{"formula": "calcium scandate", "sg": "Fd3̄m", "xc": "r2SCAN", "root-mean-square displacement of Ca along one axis at 298 K [Å]": 0.076, "root-mean-square displacement of Sc along one axis at 298 K [Å]": 0.069, "root-mean-square displacement of O along one axis at 298 K [Å]": 0.077}
{"formula": "AgCuIn2S4", "sg": "I-42m", "xc": "r2SCAN", "root-mean-square displacement of Ag along one axis at 298 K [Å]": 0.169, "root-mean-square displacement of Cu along one axis at 298 K [Å]": 0.141, "root-mean-square displacement of In along one axis at 298 K [Å]": 0.110, "root-mean-square displacement of S along one axis at 298 K [Å]": 0.112}